Calculated properties

When a metal with a share of the trapped electrons at interstitial H (charge -1; with two electrons trapped on metals) in a-InGaZnO4 (cooling rate 270 K/ps) is calculated with r2SCAN ΔSCF (remark: not checked against measurements; a learned potential made the glass; some sites include a lasting rearrangement of the glass; most sites are probably less stable than at charge +1), the scatter (1σ) of the core-level Ga 2p binding-energy shift (over 8 sites where that is Ga) is 0.26 eV.